## KInHf2O6 in P4/mmm
DFT-PBEsol results
lowest zone-center optical phonon frequency (negative if imaginary): -239.7 cm⁻¹

## hexagonal TaVN$_{2}$ in P$\bar{6}$, +2% (0001) biaxial strain, out-of-plane dimension fixed
DFT-PBE results
average DOS within approximately ±0.4 eV of the Fermi level: 0.251 states/eV per atom
energy difference ΔE with respect to the unstrained lattice: 17.66 meV atom⁻¹
average in-plane stress (tensile positive): 13.07 GPa

## 2H-WSe2 in P63/mmc, +3% biaxial strain in the (0001) plane, other dimensions held
DFT (LDA) results
energy difference ΔE with respect to the unstrained lattice: 25.14 meV atom⁻¹
average in-plane stress (tensile positive): 6.718 GPa

## Sc4AlGaN6 in P4/nmm, +0.75% biaxial strain in the (100) plane
DFT-PBEsol results
unit-cell parameter c: 26.33 Å
density: 4.676 g/cm^3
mean distance to the closest neighbouring atom: 2.138 Å
shortest center-to-vertex distance in the Sc coordination polyhedron: 2.119 Å
maximum first-shell bond length around scandium: 2.329 Å
ε$_{⊥}$ (normal to the (100) plane): -0.340 %